First-principles data

an extra Ni atom in amorphous Zr2Al2O7, charge +2, mean over cells' lowest sites
functional: DFT-r2SCAN
remark: this method missed its lab check; a learned potential made the glass
NN distance around Ni: 1.98 Å

added Ni atom in a-Y2O3, total cell charge +3, mean over cells of the lowest-energy site
functional: DFT-r2SCAN
remark: this method missed its lab check; a learned potential made the glass
NN distance around Ni: 1.83 Å